Simulation summary

[transition-state theory on r2SCAN+rVV10] amorphous HfO₂ slab terminated by 6.7 F per nm², reaction F* + Hf(NMe2)4 → NMe2* + HfF(NMe2)3 (Hf(NMe2)4 = tetrakis(dimethylamido)hafnium), 1.19 nm² slab cell, gas phase at 10 Pa (remark: not checked against measurements; one patch of a glass that a learned potential made; the slab has a lower form): Arrhenius activation energy of desorption of the gaseous product (250 °C) = 2.14 eV, log10 of the prefactor of desorption of the gaseous product in s⁻¹ (250 °C) = 21.4, log10 of the rate constant of desorption of the gaseous product in s⁻¹ (250 °C) = 0.8
[optB88-vdW//r2SCAN+rVV10] bare Ru(0001), reaction Ir(MeCp)(chd) → C12H14Ir* + H* (by C-H scission; Ir(MeCp)(chd) = (1,3-cyclohexadiene)(methylcyclopentadienyl)iridium), 1.01 nm² cell (remark: r2SCAN+rVV10 missed its lab check on barriers; a higher saddle may lie on the way; crowded by its periodic images): transition-state energy (relative to the separated reactants) = -2.05 eV
[transition-state theory on HSE06-D3(BJ)//r2SCAN+rVV10] H/Si₀.₅Ge₀.₅(100)-(2×1) (two H per dimer, one on each atom), reaction Si-H* + SiH3Cl → Si-Cl* + SiH4, 1.22 nm² slab cell, gas phase at 10 Pa (remark: r2SCAN+rVV10 missed its lab check on sticking probabilities; one random arrangement of the alloy; with estimated vibrations): log10 of the rate constant of the reaction from the adsorbed state in s⁻¹ (250 °C) = -3.7
[transition-state theory on rev-vdW-DF2//r2SCAN+rVV10] bare cubic TaN(100), distorted, reaction MoOF4 → MoF4* + O*, 1.54 nm² cell, gas at 10 Pa (remark: this method missed its lab check on sticking probabilities; a lower path may exist; a structure isn't fully relaxed; its electronic state is in doubt; the ideal slab's distortion is peculiar to this cell): Arrhenius activation energy of the reaction from the adsorbed state (250 °C) = 1.35 eV, log10 of the rate constant of the reaction from the adsorbed state in s⁻¹ (250 °C) = 0.5, log10 of the reaction probability per collision (250 °C) = 0.0
[r2SCAN+rVV10] bare TiN(100) slab, reaction Mo(CO)6 → Mo(CO)5* + CO* at a full inhibitor layer of thiophene (bound by thiophene → C4H3S* + ½ H2; 3.9 per nm²), less one molecule per cell,, 1.78 nm² supercell (remark: the inhibitors move aside, over an unknown barrier): Bader charge of the reacting Mo atom at the transition state = 1.39 e, Bader charge of the reacting C atom at the transition state = 0.84 e
[RPBE//r2SCAN+rVV10] bare W(110), reaction C5H7N2* + H2O → IMe + OH* at a full inhibitor layer of 1,3-dimethylimidazol-2-ylidene (bound by IMe → C5H7N2* + ½ H2; 3.4 per nm²), 1.48 nm² cell (remark: r2SCAN+rVV10 missed its lab check on layers' densities and losses): reaction energy (from the separated reactants to the separated products, with the surface annealed) = -1.06 eV
[transition-state theory on r2SCAN+rVV10] bare NiSi(010) slab cut from the Pnma cell with b as its shortest edge, reaction C4H9S* → C4H8 + SH* at a full inhibitor layer of butanethiol (bound by BuSH → C4H9S* + H*; 4.4 per nm²), 1.13 nm² supercell (remark: this method missed its lab check on layers' densities and losses; the loss may only thin the layer; the slab has a lower form; with estimated vibrations): log10 of the net rate per site in s⁻¹, ignoring competing reactions (150 °C) = -2.9, log10 of the net rate per site in s⁻¹, ignoring competing reactions (250 °C) = 0.2, log10 of the net rate per site in s⁻¹, ignoring competing reactions (350 °C) = 2.4, log10 of the net rate per site in s⁻¹, ignoring competing reactions (450 °C) = 3.9
[r2SCAN+rVV10] Si(100)-(2×1), with one H on each dimer atom, carrying the product of Ru(chd)(CO)3 → Ru(chd)(CO)2* + CO, reaction RuH(chd)(CO)2* + H2 → RuH(chd)(CO)(H2)* + CO, 1.18 nm² cell (remark: other bonds change too): length of the new Ru-H bond in the product = 1.76 Å
[transition-state theory on r2SCAN+rVV10] α-cristobalite SiO2(101) with 4.9 Si-H per nm², bis(cyclopentadienyl)ruthenium adsorbed, 1.63 nm² cell, gas at 10 Pa (remark: not checked against measurements): log10 of the equilibrium fractional coverage by the intact molecule, ignoring reactions (250 °C) = -8.6
[rev-vdW-DF2//r2SCAN+rVV10] amorphous MoO₃, OH coverage 4.1 nm⁻² (native MoOx model), reaction [C5H4N]H* + Hf(NMe2)4 → [C5H4N]Hf(NMe2)3* + HNMe2 (Hf(NMe2)4 = tetrakis(dimethylamido)hafnium) at a full inhibitor layer of pyridine (bound by pyridine → C5H4N* + H*; 2.0 per nm²), 1.46 nm² supercell (remark: not checked against measurements; a structure isn't fully relaxed; one patch of a glass that a learned potential made): reaction energy (from the separated reactants to the adsorbed products) = -1.87 eV, reaction energy (from the separated reactants to the separated products) = -1.31 eV
[transition-state theory on optB88-vdW//r2SCAN+rVV10] Cu2O(100) with 5.6 bridging OH per nm² (a model of copper's native oxide), carrying the product of CoCp(CO)2 → C7H4CoO2* + H* (by C-H scission), H2 adsorbed, 1.43 nm² slab cell, gas phase at 10 Pa (remark: not checked against measurements; the precursor's own reaction is doubtful): log10 of the equilibrium fractional coverage by the intact molecule, ignoring reactions (250 °C) = -7.7
[optB88-vdW//r2SCAN+rVV10] clean Ir(111) surface, reaction Hf(NMe2)4 → C8H23HfN4* + H* (by C-H scission; Hf(NMe2)4 = tetrakis(dimethylamido)hafnium), 1.02 nm² supercell (remark: not checked against measurements): reaction energy (from the separated reactants to the adsorbed products, with the surface annealed) = -3.55 eV
[transition-state theory on HSE06-D3(BJ)//r2SCAN+rVV10] W native oxide, modeled as a-WO₃ with 4.1 OH/nm², reaction Mo(cht)(CO)3 → Mo(cht)(CO)2* + CO (Mo(cht)(CO)3 = tricarbonyl(cycloheptatriene)molybdenum), 1.46 nm² slab cell, gas phase at 10 Pa (remark: r2SCAN+rVV10 missed its lab check on sticking probabilities; a structure isn't fully relaxed; one patch of a glass that a learned potential made; the path was followed in a higher electronic state): log10 of the net rate per site in s⁻¹, ignoring competing reactions (150 °C) = -11.3, log10 of the net rate per site in s⁻¹, ignoring competing reactions (250 °C) = -9.2, log10 of the net rate per site in s⁻¹, ignoring competing reactions (350 °C) = -7.8, log10 of the net rate per site in s⁻¹, ignoring competing reactions (450 °C) = -6.8
[transition-state theory on rev-vdW-DF2//r2SCAN+rVV10] wurtzite CoO(0001) with 5.7 bridging OH per nm² (a model of cobalt's native oxide), carrying the product of Ru(tmm)(CO)3 → C7H5O3Ru* + H* (by C-H scission, and then H2O leaves to the gas, taking the surface's OH with it), reaction Ru(CO)3(C4H5)* + H2 → Ru(CO)2(C4H5)(H2)* + CO, 1.40 nm² cell, gas at 10 Pa (remark: not checked against measurements; the precursor's own reaction is doubtful; this method nearly closes the oxide's gap): Arrhenius activation energy of desorption of the gaseous product (250 °C) = 0.54 eV, log10 of the rate constant of desorption of the gaseous product in s⁻¹ (250 °C) = 10.8
[transition-state theory on optB88-vdW//r2SCAN+rVV10] clean tungsten-terminated WC(0001), tetrakis(dimethylamido)hafnium adsorbed on a full inhibitor layer of (dimethylamino)trimethylsilane (bound by SiMe3(NMe2) → SiC4H12N* + CH3*; 1.1 per nm²), 0.88 nm² slab cell, gas phase at 10 Pa (remark: not checked against measurements; with estimated vibrations): log10 of the equilibrium fractional coverage by the intact molecule, ignoring reactions (250 °C) = -4.4
[transition-state theory on optB88-vdW//r2SCAN+rVV10] amorphous Al₂O₃ with 7.2 OH per 100 Å² of surface, reaction [C5H7O2]* + Mo(NMe2)4 → NMe2* + [C5H7O2]Mo(NMe2)3* (Mo(NMe2)4 = tetrakis(dimethylamido)molybdenum) at a full inhibitor layer of acetylacetone (enol) (bound by Hacac + OH* → C5H7O2* + H2O; 3.6 per nm²), 1.11 nm² slab cell, gas phase at 10 Pa (remark: not checked against measurements; from a constrained structure, not a true saddle; one patch of a glass that a learned potential made; the slab has a lower form; the top may be a constrained point on the way into the layer; with estimated vibrations): log10 of the rate constant of the reaction from the adsorbed state in s⁻¹ (250 °C) = -15.4